## AlMeCl2 adsorbed on Si(100)-(2×1), with one H on each dimer atom, molecular adsorbate, areal density 0.85 nm⁻²
r2SCAN+rVV10 results
shortest bond from adsorbate Al to surface H: 1.84 Å
largest change in Al-Cl bond length on adsorption: 0.035 Å
largest change in Al-C bond length on adsorption: 0.008 Å
largest change in C-H bond length on adsorption: 0.004 Å

## bare Ru(0001) surface, reaction HfCp(NMe2)3 → C11H22HfN3* + H* (by C-H scission; HfCp(NMe2)3 = (cyclopentadienyl)tris(dimethylamido)hafnium) at a full inhibitor layer of hexafluoroacetylacetone (enol) (bound by Hhfac → C5HO2F6* + ½ H2; 2.5 per nm²), less one molecule per cell,, 1.57 nm² slab cell, gas phase at 10 Pa
transition-state theory on optB88-vdW//r2SCAN+rVV10 results
remark: not checked against measurements; with estimated vibrations
activation energy of the reaction from the adsorbed state, from the local Arrhenius slope at 250 °C: 0.79 eV
log10 k_fwd (k_fwd in s⁻¹, adsorbed reactant) at 250 °C: 5.5
base-10 logarithm of the reactive sticking coefficient, 250 °C: 0.0

## Si DB backed by three Si atoms near the Si(001)/SiO₂ interface, 0.7 Å into the Si from interface 2, total charge 0, reaction: Si• + H2 → Si-H + H
HISS + transition-state theory with a kT/h prefactor results
remark: one path at one site in one model; the released atom ends up bonded, not free; an end point may not be fully relaxed; more than one step, with one saddle converged; the same calculation in HSE06 missed its lab check
log10(k_f/s⁻¹) with zero-point energy correction at 125 °C: -0.1
log10(k_f/s⁻¹) with zero-point energy correction at 400 °C: 5.5

## gaseous W(NtBu)⁻, quartet, anion of: (tert-butylimido)tungsten
ωB97X-D3(BJ) results
vibrational zero-point energy: 3.412 eV

## single Mo adatom on the Cu(100) surface alloy with 25 at.% Si in the outermost layer
RPBE results
remark: the same calculation in r2SCAN+rVV10 missed its lab check on metal adatoms; the adatom is metastable, as it's lower once it enters or rearranges the surface; functionals disagree on its spin; the added element's arrangement is assumed
adatom binding energy relative to the free atom (negative = bound): -2.503 eV

## gaseous Sn(allyl)⁻, triplet, rearranged, anion of: (allyl)tin
ωB97X-D3(BJ) results
shortest Sn–C distance: 2.291 Å

## gaseous ScH2(NH2), name: amidodihydridoscandium
PBE0-D3(BJ)//ωB97X-D3(BJ) results
remark: not checked against measurements
vertical IP: 9.28 eV
adiabatic ionization energy (rearranged cation): 6.80 eV
vertical electron affinity EA_v: 0.35 eV
electron affinity E(optimized neutral) − E(optimized anion): 0.57 eV
anion VDE: 0.73 eV

## low-cristobalite SiO₂(101) with 4.9 single silanol groups per square nanometre, reaction O-InMe2* + O3 → O-InMe(OOOMe)* (oxidant's insertion; following O-H* + InMe3 → O-InMe2* + CH4; the grafted In is bonded to one O and one OH of the surface), 1.63 nm² surface cell
ωB97M-V//r2SCAN+rVV10 results
remark: not checked against measurements; one determinant describes ozone poorly
transition-state energy relative to the separated reactants: -0.26 eV
reverse activation barrier E_a(rev): 2.58 eV

## reaction of adsorbed Al(CH₃)₃Br with adsorbed MoO₂Br to form adsorbed Al(CH₃)₂Br and MoO₂(CH₃)Br on Mo(321)
optB88-vdW//rev-vdW-DF2 results
remark: the same calculation in rev-vdW-DF2 missed its lab check; the program warned about an electronic state; close to its periodic image, so may depend on the cell's size; the path may rise further; only an estimate, as no saddle converged; further bonds break past the saddle
energy barrier measured from the isolated adsorbed reactants: 0.31 eV

## amorphous Si3N4 with 4.3 NH2 and 4.3 NH per nm², reaction N-H* + Hf(NO3)4 → N-Hf(NO3)3* + HNO3 at a full inhibitor layer of acetylacetone (enol) (bound by Hacac + NH2* → C5H7O2* + NH3; 3.4 per nm²), less one molecule per cell,, 1.16 nm² cell, gas at 10 Pa
transition-state theory on rev-vdW-DF2//r2SCAN+rVV10 results
remark: not checked against measurements; from a constrained structure, not a true saddle; its edge-sharing tetrahedra may be unusually reactive; one patch of a glass that a learned potential made; the slab has a lower form; the true top may be higher; with estimated vibrations
log10 of the net rate per site in s⁻¹ at 150 °C, ignoring competing reactions: -20.5
log10 of the net rate per site in s⁻¹ at 250 °C, ignoring competing reactions: -16.7
log10 of the net rate per site in s⁻¹ at 350 °C, ignoring competing reactions: -14.6

## tetragonal perovskite lead titanate, S incorporated on the O sublattice, substitutional site 1b, coordination number 1 with Ti ligands, mean bond length at the site 1.76 Å
r2SCAN with HSE06 band edges results
remark: an unsure finite-size correction; the host's gap is unsure
trap level E_t − E_v (6+/0): 0.47 eV
trap depth E_c − E_t (6+/0): 2.58 eV

## amorphous HfO2 with 6.7 OH per nm², reaction O-H* + HfCp(NMe2)3 → O-Hf(C5H5)(NMe2)2* + HNMe2 (HfCp(NMe2)3 = (cyclopentadienyl)tris(dimethylamido)hafnium) at a full inhibitor layer of 1,3-dimethylimidazol-2-ylidene (bound by IMe + H* → C5H9N2*; 0.8 per nm²), 1.19 nm² cell
optB88-vdW//r2SCAN+rVV10 results
remark: not checked against measurements; one patch of a glass that a learned potential made
ΔE_r for forming the adsorbed products from the non-interacting reactants: -2.58 eV
reaction energy including product desorption, relative to the separated reactants: -1.82 eV